When HfV3O9 [Cc] is calculated with r2SCAN+U, the Li insertion capacity is 56 mAh/g. We ran r2SCAN+U on V3O7 [C2/c] and found that its Li insertion capacity is 66 mAh/g. We ran r2SCAN+U on VO2(B) [C2/m] and found that its Li insertion capacity is 79 mAh/g. When tetragonal CeHgV2O8 [I-4m2, #119] is calculated with r²SCAN, the Li insertion capacity is 46 mAh/g. When V6O13 [C2/m] is calculated with r2SCAN+U, the Li insertion capacity is 102 mAh/g. We ran r²SCAN on K2U7O22 [Pbam] and found that its Li insertion capacity is 13 mAh/g.